Computed values

Formula & Case & Method & Remark & Result \\
\hline
indium(III) arsenide (InAs) & substitutional P impurity at the In site, each chemical potential set to the energy per atom of the pure element & r2SCAN+rVV10 with HSE06 band edges & not checked against measurements & formation energy with Fermi level in mid gap 1.94 eV; most stable charge with Fermi level in mid gap 2 e \\
amorphous Ga2O3 & O atom (bonded to 3 Ga at 1.83 to 1.91 Å), defect-free, quenched sample 1 & r2SCAN with semicore states & such values missed their lab check; a learned potential made the glass & quadrupole coupling C_Q of ¹⁷O 6.06 MHz \\
180° domain wall on the (100) plane of Pca2_1 ZrO$_{2}$ & at -1% biaxial strain transverse to the polar axis, keeping the tetragonal pattern with the polar layers in register & HSE06 on r2SCAN+rVV10 geometries & not checked against measurements & theoretical band gap (of a single domain, on the supercell's k-mesh) 5.52 eV; theoretical band gap (with the walls, on the supercell's k-mesh) 5.47 eV; valence band edge relative to a single domain's 0.03 eV; conduction band edge relative to a single domain's -0.02 eV \\
gaseous WO2Br & name: bromodioxotungsten & B2GP-PLYP-D3(BJ)//ωB97X-D3(BJ) & not checked against measurements & vertical ionization energy 9.62 eV; adiabatic ionization energy 9.10 eV; vertical electron affinity 2.31 eV; adiabatic electron affinity 2.51 eV; anion vertical detachment energy 2.59 eV \\